Computed values

2H delafossite silver aluminate, substitutional chlorine on the oxygen site (Cl_O), 1 in every 16 substituted
functional: PBEsol
remark: doubtful
substitution energy: 4.2 eV

barium hexaboride in Pm-3m, substitutional cesium on the barium site (Cs_Ba), 1 in every 4 substituted
functional: PBEsol
substitution energy: 3.8 eV

WVSe2Te2 in P-6m2, S substituting for Se, 1 in 8
functional: optB86b-vdW
remark: doubtful: it includes the strain energy of another functional's geometry
substitution energy: -0.5 eV

ordered InSe0.75S0.25 in P3m1, substitutional chlorine on the sulfur site (Cl_S), 1 in every 4 substituted
functional: PET-OMat-S+D3(BJ) (machine-learned potential)
substitution energy: 0.0 eV